{"compound": "cubic yttrium sesquioxide", "space_group": "#206", "system": "Hf–O complex (Hf(Y)–Oᵢ), defect charge +1, C1 point symmetry", "method": "HSE06 at r2SCAN's lattice", "O-O bond distance at the defect site [angstrom]": 1.448}
{"compound": "pristine GaN(101̄0)", "system": "O atom (in HO2; bonded to O, and to Ga of the surface) of reacted H2O2 (split into HO2 (on Ga) and H (on N)), adsorbed at a surface density of 1.01 × 10¹⁴ per cm²", "method": "r2SCAN+rVV10", "remark": "other products may be lower", "oxygen–oxygen bond length [angstrom]": 1.47, "O–Ga(surf) bond length [angstrom]": 1.91, "height z (z = 0 at the top heavy atom of the adsorbate-free surface) [angstrom]": 1.7}
{"compound": "NH₂-, OH- and NH-terminated amorphous Si₂N₂O (1.7, 3.4 and 3.4 per nm², respectively)", "system": "O atom (in O2; bonded to O; accepting an H bond from N) of reacted O3 (split into O2 (on Si) and H2NO (with NH2 from the slab, with no bond to the surface)), adsorbed at a surface density of 0.85 × 10¹⁴ per cm²", "method": "r2SCAN+rVV10", "remark": "one small patch, and a learned potential made the glass; the surface is metastable, as it has a lower form; other products may be lower", "oxygen–oxygen bond length [angstrom]": 1.40, "H···acceptor distance of the hydrogen bond accepted from N [angstrom]": 2.17, "height z (z = 0 at the top heavy atom of the adsorbate-free surface) [angstrom]": 0.2}
{"compound": "aminated monoclinic HfO2(001), with 3.8 bridging NH2 and 3.8 bridging OH per nm²", "system": "O atom (bonded to O, and to N of the surface) of intact adsorbed O3, coverage 0.95 per nm²", "method": "r2SCAN+rVV10", "remark": "the surface is metastable, as it has a lower form; at best metastable, as a reacted form is lower; a bond of the surface opens", "oxygen–oxygen bond length [angstrom]": 1.44, "O–N(surf) bond length [angstrom]": 1.44, "height z (z = 0 at the top heavy atom of the adsorbate-free surface) [angstrom]": 1.8}